DFT results

According to DFT (PBEsol), TaNbCN (P3m1) has a density of states within about 0.2 eV of the Fermi level of 0.397 states/eV per atom and a mean Fermi velocity of 4.621 10⁵ m/s.
According to DFT (PBE), the tantalum chromium carbide TaCrC2 (R-3m, no. 166) has a density of states within about 0.2 eV of the Fermi level of 0.506 states/eV per atom, a mean Fermi velocity of 3.780 10⁵ m/s, a spin polarisation near the Fermi level of 30.82 % and a largest spin moment on one atom of 1.673 μB.